Computed values

Cs3Cr2Br9 (P63/mmc) | r2SCAN+U+rVV10 shifted to the HSE06 gap | refractive index at 589 nm (E ⊥ c): 2.00 | c-axis refractive index at 589 nm: 2.02
C8H20Cl3NPd (C2/m, #12) | r2SCAN+rVV10 shifted to the HSE06 gap | refractive index at 589 nm for light polarized almost perpendicular to the bc plane: 1.58 | refractive index at 589 nm at 7° to the c axis: 1.73 | RI at 589 nm (along b): 1.76
LaPuS3 (Pnma) | r2SCAN shifted to the HSE06 gap | refractive index along the a axis at 589 nm: 2.68 | RI at 589 nm (along b): 2.69 | c-axis refractive index at 589 nm: 2.87
PbMgZnF6 (P-31c, #163) | r2SCAN shifted to the HSE06 gap + spin-orbit coupling | refractive index at 589 nm (E ⊥ c): 1.60 | c-axis refractive index at 589 nm: 1.61
NaCdAuTe2 (Pccm, #49) | r2SCAN+rVV10 shifted to the HSE06 gap | refractive index along the a axis at 589 nm: 2.98 | RI at 589 nm (along b): 3.45 | c-axis refractive index at 589 nm: 2.89
BaPbCr2O8 (C2/m, #12) | r2SCAN shifted to the HSE06 gap | 589 nm refractive index along an indicatrix axis inclined at 9° to a: 2.10 | RI at 589 nm (close to the ab-plane normal): 2.20 | RI at 589 nm (along b): 2.23
SrCdMn2Cl8 (P2/m) | r2SCAN+U+rVV10 shifted to the HSE06 gap | refractive index at 589 nm at 44° to the c axis: 1.82 | 589 nm refractive index along an indicatrix axis inclined at 45° to a: 1.84 | RI at 589 nm (along b): 1.84
C-type chromium metaphosphate | r2SCAN+U shifted to the HSE06 gap | RI at 589 nm (along b): 1.65 | 589 nm refractive index along an indicatrix axis inclined at 53° to a: 1.66 | refractive index at 589 nm at 16° to the c axis: 1.68
ZrB12H12 (C2/c, #15) | r2SCAN shifted to the HSE06 gap | RI at 589 nm (along b): 0.35 | 589 nm refractive index along an indicatrix axis inclined at 15° to a: 1.68 | refractive index at 589 nm at 13° to the c axis: 1.95
Cs2CaCdAs2 (P-4m2) | r2SCAN+rVV10 shifted to the HSE06 gap | refractive index at 589 nm (E ⊥ c): 3.20 | c-axis refractive index at 589 nm: 3.12
Na2Li2P2S6 (C2/m, #12) | r2SCAN shifted to the HSE06 gap | RI at 589 nm (close to the ab-plane normal): 2.08 | 589 nm refractive index along an indicatrix axis inclined at 3° to a: 2.15 | RI at 589 nm (along b): 2.22
HgSn2I4 (R-3m, #166) | r2SCAN+rVV10 shifted to the HSE06 gap | refractive index at 589 nm (E ⊥ c): 3.00 | c-axis refractive index at 589 nm: 3.06